Formula & Space group & Case & Theory & Result \\
\hline
TaMo4CN4 & P-6m2, No. 187 & with the lattice vectors of TaNb4CN4 & PBE & mean nearest-neighbor separation 2.228 Å; mean distance between the molybdenum site and the 6 closest atoms 2.238 Å \\
In2Al3NAs4 & R3m, No. 160 & with the lattice vectors of In2Ga3NAs4 & PBEsol & mean nearest-neighbor separation 2.356 Å; average distance from the Al site to its first coordination shell 2.349 Å \\
NiO & P4/nmm, No. 129 & with the lattice vectors of GeO & r²SCAN+rVV10 & mean nearest-neighbor separation 1.832 Å; mean distance between the nickel site and the 4 closest atoms 1.832 Å \\
Fe2GeO4 & Fd-3m & on the lattice of Co2GeO4 & r²SCAN & mean nearest-neighbor separation 1.855 Å; mean distance between the iron site and the 6 closest atoms 2.084 Å \\
ordered SnS1.5Te0.5 & Ima2, No. 46 & +4.5% [100]/[001] shear strain & PBE & mean nearest-neighbor separation 2.654 Å; shortest S–X distance (X in the first shell) 2.582 Å; first-shell S bond distance (max.) 2.697 Å \\
PbCdTe2 & C2/m & -1.5% biaxial strain in the (001) plane, other dimensions held & PBE & mean nearest-neighbor separation 3.080 Å; shortest Cd–X distance (X in the first shell) 3.024 Å; first-shell Cd bond distance (max.) 3.131 Å \\
CaCu5-type ThNi5 & - & +1.5% biaxial strain parallel to (0001), zero out-of-plane strain & PBEsol & mean nearest-neighbor separation 2.501 Å; shortest Th–X distance (X in the first shell) 2.854 Å; first-shell Th bond distance (max.) 3.159 Å \\
L12 TiZn3 & Pm-3m & on the lattice of TiPd3 & PBEsol & mean nearest-neighbor separation 2.734 Å; mean distance between the zinc site and the 12 closest atoms 2.734 Å \\
In6GaSb7 & R3m & +1.6% biaxial strain in the (0001) plane, other dimensions held & PBE & mean nearest-neighbor separation 2.861 Å; shortest Ga–X distance (X in the first shell) 2.718 Å; first-shell Ga bond distance (max.) 2.838 Å \\
Ti4AlN3 MAX phase & - & +3% strain along the [0001] axis, no transverse cell relaxation & PBEsol & mean nearest-neighbor separation 2.186 Å; shortest Al–X distance (X in the first shell) 2.899 Å; first-shell Al bond distance (max.) 2.964 Å \\
VS2 & - & sheet, ΔL/L0 = +3% along the in-plane direction orthogonal to a shortest lattice vector, other dimensions clamped & PBEsol & mean nearest-neighbor separation 2.341 Å; thickness d from the bottommost to the topmost atom 2.940 Å; shortest S–X distance (X in the first shell) 2.341 Å; first-shell S bond distance (max.) 2.360 Å \\
ordered Mg0.25Zn0.75O & P3m1, No. 156 & +1.6% biaxial strain parallel to (0001), zero out-of-plane strain & r²SCAN & mean nearest-neighbor separation 1.995 Å; shortest Zn–X distance (X in the first shell) 1.997 Å; first-shell Zn bond distance (max.) 2.008 Å \\
ordered YSc1.5AlIn0.5N4 & Pmm2, No. 25 & +3.6% [100]/[010] shear strain & r²SCAN & mean nearest-neighbor separation 2.190 Å; shortest Y–X distance (X in the first shell) 2.281 Å; first-shell Y bond distance (max.) 2.480 Å \\
CoNi4Al5 & P4/mmm, No. 123 & +1% strain along the [100] axis, no transverse cell relaxation & PBEsol & mean nearest-neighbor separation 2.478 Å; shortest Al–X distance (X in the first shell) 2.467 Å; first-shell Al bond distance (max.) 2.487 Å \\
CoNbSe4 & P-6m2, No. 187 & -1.5% biaxial strain parallel to (0001), zero out-of-plane strain & rev-vdW-DF2 & mean nearest-neighbor separation 2.483 Å; shortest Co–X distance (X in the first shell) 2.377 Å; first-shell Co bond distance (max.) 2.377 Å \\
HfAsI & P3m1, No. 156 & +2% biaxial strain parallel to (0001), zero out-of-plane strain & PBE+D3(BJ) & mean nearest-neighbor separation 2.751 Å; shortest As–X distance (X in the first shell) 2.610 Å; first-shell As bond distance (max.) 2.610 Å \\
ordered Zr1.5Ti1.5CN2 & Cm, No. 8 & +3% strain along the [010] axis, no transverse cell relaxation & r²SCAN & mean nearest-neighbor separation 2.192 Å; shortest C–X distance (X in the first shell) 2.188 Å; first-shell C bond distance (max.) 2.328 Å \\
ZrHfO4 & P21/m & on the lattice of ZrTiO4 & PBEsol & mean nearest-neighbor separation 2.001 Å; mean distance between the hafnium site and the 5 closest atoms 2.044 Å \\
CuAu-ordered Ga0.5Al0.5N & - & +1.5% [110]/[001] shear strain & PBEsol & mean nearest-neighbor separation 1.905 Å; shortest N–X distance (X in the first shell) 1.892 Å; first-shell N bond distance (max.) 1.952 Å \\
In2GaN3 & P3m1, No. 156 & -4.5% biaxial strain parallel to (0001), zero out-of-plane strain & PBEsol & mean nearest-neighbor separation 1.990 Å; shortest Ga–X distance (X in the first shell) 1.879 Å; first-shell Ga bond distance (max.) 1.973 Å \\
HfZrN2 & P-6m2 & +1% uniaxial strain along [1-100], other dimensions held & PBE & mean nearest-neighbor separation 2.283 Å; shortest N–X distance (X in the first shell) 2.277 Å; first-shell N bond distance (max.) 2.314 Å \\
Sr2ZnN2 & I4/mmm, No. 139 & +2% biaxial strain parallel to (100), zero out-of-plane strain & PBEsol & mean nearest-neighbor separation 2.134 Å; shortest Zn–X distance (X in the first shell) 1.841 Å; first-shell Zn bond distance (max.) 1.841 Å \\
CdWMoO6 & - & sheet & r²SCAN & mean nearest-neighbor separation 1.902 Å; thickness d from the bottommost to the topmost atom 7.861 Å; unit-cell parameter a 4.893 Å; mean distance between the tungsten site and the 4 closest atoms 1.900 Å \\
CuS & - & sheet & PBEsol & mean nearest-neighbor separation 2.278 Å; thickness d from the bottommost to the topmost atom 2.525 Å; unit-cell parameter a 3.792 Å; mean distance between the copper site and the 4 closest atoms 2.278 Å \\
rock-salt LaSb & Fm-3m & +1.5% biaxial strain in the (001) plane, other dimensions held & PBE & mean nearest-neighbor separation 3.273 Å; shortest Sb–X distance (X in the first shell) 3.273 Å; first-shell Sb bond distance (max.) 3.322 Å \\
Ta3Ge & Pm-3n, No. 223 & with the lattice vectors of V3Ge & r²SCAN & mean nearest-neighbor separation 2.440 Å; mean distance between the tantalum site and the 14 closest atoms 2.754 Å \\
Sn4S4Se3Te & Pm & on the lattice of W4S4Se3Te & r²SCAN+rVV10 & mean nearest-neighbor separation 2.541 Å; mean distance between the tin site and the 6 closest atoms 2.794 Å \\
CoNbS4 & - & sheet, +1.5% uniaxial strain along the shortest lattice vector, other dimensions fixed & PBE & mean nearest-neighbor separation 2.334 Å; thickness d from the bottommost to the topmost atom 3.043 Å; shortest S–X distance (X in the first shell) 2.314 Å; first-shell S bond distance (max.) 2.470 Å \\
Ti2CrN3 & P-3m1, No. 164 & +4.5% strain along the [0001] axis, no transverse cell relaxation & PBE & mean nearest-neighbor separation 2.126 Å; shortest Ti–X distance (X in the first shell) 2.142 Å; first-shell Ti bond distance (max.) 2.157 Å \\
BiSbSeTe2 & - & sheet, +2% biaxial strain in its plane & PBE & mean nearest-neighbor separation 3.053 Å; thickness d from the bottommost to the topmost atom 7.045 Å; shortest Se–X distance (X in the first shell) 3.068 Å; first-shell Se bond distance (max.) 3.130 Å \\
MnFePtNi & Pmmm, No. 47 & +2.25% [100]/[010] shear strain & PBEsol & mean nearest-neighbor separation 2.556 Å; shortest Ni–X distance (X in the first shell) 2.556 Å; first-shell Ni bond distance (max.) 2.614 Å \\
PtZrSnSe6 & - & sheet, with the lattice vectors of HfZrSnSe6 & PBEsol & mean nearest-neighbor separation 2.564 Å; thickness d from the bottommost to the topmost atom 3.020 Å; mean distance between the platinum site and the 6 closest atoms 2.521 Å \\